DFT results

Compound	Functional	Remark	Forward barrier Ea,fwd, referenced to the adsorbed reactant [eV]
loss of one H atom from adsorbed BHN(CH₃)₂ to the Mo(110) surface, leaving BN(CH₃)₂* and H*	rev-vdW-DF2	this method missed its lab check	0.33
decomposition of the OH adsorbate to H and O adatoms on ruthenium (10-15)	optB88-vdW//rev-vdW-DF2	the same calculation in rev-vdW-DF2 missed its lab check	0.94